Ge15As8Te4 (No. 223)
functional: r2SCAN+rVV10
calculated minimum direct band gap: 0.67 eV

In2Cr3O12 (P213)
functional: HSE06
calculated minimum direct band gap: 3.99 eV

Ca9Bi2Te6 (P21/c)
functional: HSE06
calculated minimum direct band gap: 1.62 eV

Na6SbP (No. 141)
functional: HSE06
calculated minimum direct band gap: 1.14 eV
calculated fundamental gap including spin–orbit effects: 1.04 eV
calculated density: 2.57 g cm⁻³
energy above the convex hull of competing phases: 42 meV atom⁻¹